Simulation summary

Si(100)-(2×1), with one H on each dimer atom, band of the umbrella of CH3 bonded to C (one mode per cell) at the reacting site after the step Si-H* + Si(nPr)Cl3 → Si-Si(nPr)Cl2* + HCl, 1.2 nm² cell; GGA-PBEsol (remark: not checked against measurements; the product may have lower forms; rough, from few k-points); IR band intensity per simulation cell (sum over both field directions parallel to the surface): 1.5 km/mol
a-SiO2 with 4.1 surface OH sites per nm², band of the Si-C stretch of CH3 bonded to Si (mixed with the motion of the slab's own bonds; one mode per cell) at the reacting site after the step O-H* + SiMe3Cl → O-SiMe3* + HCl, supercell cross-section 1.5 nm²; GGA-PBEsol (remark: not checked against measurements; one small patch, and a learned potential made the glass; the product may have lower forms; less sure, as it couples to atoms that were held; rough, from few k-points); IR band intensity per simulation cell (sum over both field directions parallel to the surface): 8.4 km/mol
(0001) face of beta-Si3N4 carrying 6.0 NH2 sites and 6.0 NH sites per nm², band of the Si-N stretch of NH2 bonded to Hf and Si (mixed with the motion of the slab's own bonds; one mode per cell) at the reacting site after the step N-H* + Hf(NMe2)4 → N-Hf(NMe2)3* + HNMe2, supercell cross-section 1.5 nm²; rev-vdW-DF2 (remark: not checked against measurements; the product may have lower forms); surface-normal component of the infrared intensity per cell: 48 km/mol